Calculated properties

Calculations on the gas-phase protolysis Hf(N(CH3)2)3Cp + HI → Hf(N(CH3)2)2CpI + HN(CH3)2 with ωB97X-D3(BJ) yield a ΔrS(298 K, 1 bar) of 15.8 J/(mol K) and a zero-point energy correction to the reaction enthalpy of 19.3 kJ/mol.
Calculations on oxygen vacancy (V_O) in amorphous indium gallium oxide with In:Ga = 3:1 (180-atom model no. 6) with HSE06 (relaxed in HSE06) + transition-state theory with r2SCAN prefactors (remark: a learned potential made the glass; not checked against measurements; corrected for the glass's own relaxation) yield a log₁₀(D / cm² s⁻¹) at 200 °C for EF = E_CBM, including trapping at q = 0 of -14.0.
Calculations on O-doped cubic BN (F-43m) with 3.12% of the N sites substituted (2.7×10²¹ cm⁻³) (periodic neutral impurities, r2SCAN lattice of the undoped host) with DFT (r2SCAN) (remark: not checked against measurements) yield a Δ(EF − E_CBM) on switching on spin-orbit coupling for the pristine host in the rigid-band approximation (RBA) at the same n-type carrier density of 0.000 eV.
Calculations on the band of the bend of OH bonded to two Al and Hf (the lower in wavenumber of 2 such; one mode per cell) at the reacting site after the step O-H* + O-Hf(OH)3* → (O)2Hf(OH)2* + H2O (earlier: HfCl4 binds at O-H and loses Cl as HCl, then H2O replaces the grafted group's Cl with OH, releasing HCl (three times)) on hydroxylated α-Al2O3(0001), with 15.3 bridging OH per nm² (1.4 nm² cell) with r2SCAN+rVV10 (remark: the product may have lower forms) yield a share of the assigned vibration in the band of 66 %.
With RPBE at r2SCAN's lattice, we obtain for the (Na_{Zn} + Cu_{Zn}) complex in wurtzite zinc oxide (space group P6₃mc, No. 186) (Cs geometry, charge q = 0) an average distance between the defect Na atom and 4 neighboring O atoms of 2.172 Å.
With DFT-PBEsol, we obtain for interstitial B at the metastable form of the coincidence interface of tetragonal MoSi2(110) with O-terminated α-quartz SiO2(0001) (solute coverage 1 atom per 1.59 nm², 9:7 coincidence cell, 19° rotation, SiO₂ strained 4.4% and 4%) (remark: not checked against measurements; an idealized interface, with no sites tried inside the SiO2; the partner has distorted; the clean interface may be only metastable) an interstitial segregation energy from bulk MoSi₂ at the lowest-energy segregation site (negative if exothermic) of -2.05 eV.
Calculations on an O atom (bonded to 3 In and 1 Zn at 2.03 to 2.21 Å) in amorphous In-Ga-Zn oxide (In:Ga:Zn = 3:2:1) (defect-free, quenched sample 3) with r2SCAN with semicore states (remark: such values missed their lab check; a learned potential made the glass) yield a ¹⁷O NMR quadrupolar coupling parameter C_Q of -2.91 MHz.
With LAK on r2SCAN geometries, we obtain for an O atom (bonded to 4 In; 2.63 Å from the defect) at an O vacancy (charge 0; the missing O was bonded to 3 In and 1 Zn; nearest metals In at 1.2 Å, In at 2.2 Å, In at 2.4 Å, Zn at 2.6 Å and In at 3.6 Å) in amorphous InZnO_x (In/Zn = 2/1) (remark: such values missed their lab check; a learned potential made the glass; it may ionize in a larger cell) a ¹⁷O NMR quadrupolar coupling parameter C_Q of -1.82 MHz.